Crystal & Space group & Theory & Shear modulus [GPa] & Young's modulus [GPa] \\
\hline
SiB3 & Imma & r2SCAN & 139 & 325 \\
ReSc$_3$O & C2/m, No. 12 & r2SCAN & 75 & 188 \\
Sn$_2$Sc$_6$O & P$\bar{3}$m1, No. 164 & r2SCAN & 49 & 124 \\
Ga$_2$V$_6$N & I4/mmm, No. 139 & r2SCAN & 82 & 212 \\
BiAlCdTe & R3m, No. 160 & r2SCAN & 20 & 51 \\
Zn$_3$Au$_2$Sr & P6/mmm, No. 191 & PBEsol & 32 & 85 \\
AsSe2 & C2 & r²SCAN+D4 & 9 & 22 \\
Ga$_3$Fe$_3$Mn$_2$ & Cm, No. 8 & r2SCAN & 46 & 123 \\